{"formula": "chlorine substituting for oxygen in amorphous InGaZnO4", "case": "at an O site originally bonded to Ga at 1.82 Å, In at 2.10 Å, In at 2.11 Å", "xc": "DD-PBE0", "remark": "a learned potential made the glass; not checked against measurements; one site in one model", "reaction energy of filling the O vacancy (negative if favourable) (from ½Cl2, charge 0 when empty and +1 when filled, Fermi level at the conduction band minimum) [eV]": -2.03, "reaction energy of filling the O vacancy (negative if favourable) (from ½Cl2, charge +2 when empty and +1 when filled, Fermi level at the conduction band minimum) [eV]": -3.10}